Calculated properties

Formula  Case  Functional  Remark  Result
SiO2 on the polar faces of 4H-SiC  C dangling bond (backed by three Si) with N in place of the C (charge 0; 0.9 Å into the 4H-SiC from the interface at the C face (000-1) of 4H-SiC; nearest its centre are N at 0.0 Å, Si at 1.8 Å and Si at 1.8 Å) in a stack  PBEsol on HSE06 geometries  atoms' shifts narrowly missed their lab check; one small model of the interface  defect-induced Si 2p core-level binding energy shift (initial-state approximation, mean of 3 atoms at 1.8 Å from the defect centre) 0.36 eV; defect-induced C 1s core-level binding energy shift (initial-state approximation, mean of 3 atoms at 2.9 Å from the defect centre) -0.04 eV; defect-induced C 1s core-level binding energy shift (initial-state approximation, mean of 3 atoms at 3.0 Å from the defect centre) 0.10 eV; defect-induced C 1s core-level binding energy shift (initial-state approximation, mean of 3 atoms at 3.1 Å from the defect centre) 0.11 eV; defect-induced O 1s core-level binding energy shift (initial-state approximation, mean of 2 atoms at 3.3 Å from the defect centre) -0.04 eV; defect-induced Si 2p core-level binding energy shift (initial-state approximation, mean of 2 atoms at 3.4 Å from the defect centre) 0.00 eV
Si₃N₄/Si(111) stack  N vacancy (charge 0; spin moment 1 μB; 4.2 Å into the amorphous Si3N4 from the interface; nearest its centre are Si at 1.3 Å, Si at 1.7 Å and N at 2.4 Å) in a stack  PBEsol on HSE06 geometries  atoms' shifts narrowly missed their lab check; one small model of the interface; atoms move off their sites  defect-induced initial-state Si 2p core-level shift for one atom 1.3 Å from the defect center 0.13 eV; defect-induced initial-state Si 2p core-level shift for one atom 1.7 Å from the defect center -0.15 eV; defect-induced initial-state N 1s core-level shift for one atom 2.4 Å from the defect center 0.00 eV; mean initial-state N 1s core-level shift (CLS) in binding energy due to the defect for 2 atoms at 2.6 Å from its centre (lower in value of 2 inequivalent sets there) -0.04 eV; initial-state N 1s core-level shift (CLS) in binding energy due to the defect for a single atom at 2.6 Å from its centre (higher in value of 2 inequivalent sites there) 0.23 eV; defect-induced initial-state N 1s core-level shift for one atom 2.7 Å from the defect center 0.04 eV
a-Al₂O₃/a-SiO₂ stack  O vacancy (charge 0; 4.8 Å into the amorphous SiO2 from the interface; nearest its centre are Si at 1.2 Å, Si at 1.4 Å and O at 2.1 Å) in a stack  PBEsol on HSE06 geometries  atoms' shifts narrowly missed their lab check; one small model of the interface  defect-induced initial-state Si 2p core-level shift for one atom 3.6 Å from the defect center 0.02 eV; initial-state Si 2p BE shift due to the defect for the atom with the lower of 2 distinct values 3.7 Å from its center 0.03 eV; initial-state Si 2p core-level shift (CLS) in binding energy due to the defect for a single atom at 3.7 Å from its centre (higher in value of 2 inequivalent sites there) 0.12 eV; defect-induced initial-state Si 2p core-level shift for one atom 3.8 Å from the defect center 0.01 eV; defect-induced initial-state O 1s core-level shift for one atom 3.8 Å from the defect center -0.07 eV; defect-induced initial-state Si 2p core-level shift for one atom 3.9 Å from the defect center 0.01 eV
HfO2/SiO2 on Si(001)  interstitial O (charge 0; 0.8 Å into the Si from the Si/SiO2 interface at the channel's upper face; nearest its centre are O at 0.0 Å, Si at 1.6 Å and Si at 1.6 Å) in a stack  PBEsol on HSE06 geometries  atoms' shifts narrowly missed their lab check; one small model of the interface  initial-state Si 2p BE shift due to the defect for the atom with the lower of 2 distinct values 1.6 Å from its center -0.04 eV; initial-state Si 2p core-level shift (CLS) in binding energy due to the defect for a single atom at 1.6 Å from its centre (higher in value of 2 inequivalent sites there) 0.42 eV; initial-state O 1s BE shift due to the defect for the atom with the lower of 2 distinct values 2.6 Å from its center -0.08 eV; initial-state O 1s core-level shift (CLS) in binding energy due to the defect for a single atom at 2.6 Å from its centre (higher in value of 2 inequivalent sites there) 0.01 eV; defect-induced initial-state O 1s core-level shift for one atom 3.1 Å from the defect center 0.02 eV; defect-induced initial-state Si 2p core-level shift for one atom 3.1 Å from the defect center -0.21 eV
SiO2 on Si(001)  Si dangling bond (backed by two Si and one O) (charge 0; spin moment 1 μB; 1.3 Å into the Si from the interface; nearest its centre are Si at 0.0 Å, O at 1.6 Å and Si at 2.3 Å) in a stack  PBEsol on HSE06 geometries  atoms' shifts narrowly missed their lab check; one small model of the interface  defect-induced initial-state Si 2p core-level shift for one atom 0.0 Å from the defect center 0.13 eV; defect-induced initial-state O 1s core-level shift for one atom 1.6 Å from the defect center 0.09 eV; defect-induced Si 2p core-level binding energy shift (initial-state approximation, mean of 2 atoms at 2.3 Å from the defect centre) 0.07 eV; defect-induced initial-state Si 2p core-level shift for one atom 3.2 Å from the defect center 0.03 eV; defect-induced Si 2p core-level binding energy shift (initial-state approximation, mean of 2 atoms at 3.7 Å from the defect centre) 0.01 eV; defect-induced Si 2p core-level binding energy shift (initial-state approximation, mean of 3 atoms at 3.8 Å from the defect centre) 0.00 eV
HfO2/SiO2 on Si0.75Ge0.25(001) strained to Si  Si dangling bond (backed by two Ge and one Si) with P in place of the Si (charge 0; 0.5 Å into the Si0.75Ge0.25 from the Si0.75Ge0.25/SiO2 interface at the channel's lower face; nearest its centre are P at 0.0 Å, Si at 2.3 Å and Ge at 2.3 Å) in a stack  PBEsol on HSE06 geometries  atoms' shifts narrowly missed their lab check; one small model of the interface; the alloy is an ordered stand-in  defect-induced initial-state Si 2p core-level shift for one atom 2.3 Å from the defect center 0.15 eV; defect-induced initial-state Ge 2p core-level shift for one atom 2.3 Å from the defect center 0.22 eV; defect-induced initial-state Ge 2p core-level shift for one atom 2.4 Å from the defect center 0.22 eV; defect-induced initial-state O 1s core-level shift for one atom 3.3 Å from the defect center -0.03 eV; mean initial-state O 1s core-level shift (CLS) in binding energy due to the defect for 3 atoms at 3.5 Å from its centre (lower in value of 2 inequivalent sets there) -0.09 eV; initial-state O 1s core-level shift (CLS) in binding energy due to the defect for a single atom at 3.5 Å from its centre (higher in value of 2 inequivalent sites there) -0.04 eV
film of SiO₂ on (001) Si₀.₇₅Ge₀.₂₅ fully strained to Si  Ge vacancy (charge -1; spin moment 1 μB; 7.7 Å into the Si0.75Ge0.25 from the interface; nearest its centre are Si at 1.6 Å, Ge at 2.0 Å and Si at 2.0 Å) in a stack  PBEsol on HSE06 geometries  atoms' shifts narrowly missed their lab check; one small model of the interface; the alloy is an ordered stand-in  defect-induced initial-state Si 2p core-level shift for one atom 1.6 Å from the defect center 0.57 eV; defect-induced initial-state Ge 2p core-level shift for one atom 2.0 Å from the defect center -0.54 eV; defect-induced initial-state Si 2p core-level shift for one atom 2.0 Å from the defect center -0.27 eV; defect-induced initial-state Si 2p core-level shift for one atom 2.4 Å from the defect center -0.28 eV; defect-induced initial-state Si 2p core-level shift for one atom 3.5 Å from the defect center -0.05 eV; defect-induced Si 2p core-level binding energy shift (initial-state approximation, mean of 3 atoms at 3.6 Å from the defect centre) -0.18 eV
orthorhombic Hf₀.₅Zr₀.₅O₂(100) film on an amorphous SiO₂ substrate  O vacancy (charge 0; 0.4 Å into the orthorhombic Hf0.5Zr0.5O2 from the interface; nearest its centre are Si at 1.3 Å, Hf at 2.0 Å and Zr at 2.3 Å) in a stack  PBEsol on HSE06 geometries  atoms' shifts narrowly missed their lab check; one small model of the interface; the alloy is an ordered stand-in  defect-induced initial-state Si 2p core-level shift for one atom 1.3 Å from the defect center -0.56 eV; defect-induced initial-state Hf 4f core-level shift for one atom 2.0 Å from the defect center 0.00 eV; defect-induced initial-state Zr 3d core-level shift for one atom 2.3 Å from the defect center 0.03 eV; defect-induced initial-state O 1s core-level shift for one atom 2.3 Å from the defect center -0.12 eV; initial-state contribution to the defect-induced O 1s binding-energy shift ΔEB of an individual atom 2.4 Å from the defect center (algebraically 3rd highest of 3 distinct shifts at that distance) -0.29 eV; change in O 1s binding energy on introducing the defect (initial-state model, single-atom value, 2nd highest among 3 kinds of site 2.4 Å from the defect centre) 0.13 eV
SiO2 on the polar faces of GaN  O vacancy (charge +2; 2.5 Å into the amorphous SiO2 from the interface at the Ga face (0001) of GaN; nearest its centre are Si at 2.1 Å, O at 2.3 Å and O at 2.4 Å) in a stack  PBEsol on HSE06 geometries  atoms' shifts narrowly missed their lab check; one small model of the interface; a bond of the stack has broken; this charge may be bound only by the small cell  defect-induced initial-state Si 2p core-level shift for one atom 2.1 Å from the defect center 2.55 eV; defect-induced initial-state O 1s core-level shift for one atom 2.3 Å from the defect center 1.02 eV; defect-induced initial-state O 1s core-level shift for one atom 2.4 Å from the defect center 2.29 eV; initial-state O 1s BE shift due to the defect for the atom with the lower of 2 distinct values 2.6 Å from its center 0.98 eV; initial-state O 1s core-level shift (CLS) in binding energy due to the defect for a single atom at 2.6 Å from its centre (higher in value of 2 inequivalent sites there) 2.29 eV; defect-induced initial-state Si 2p core-level shift for one atom 2.6 Å from the defect center 0.46 eV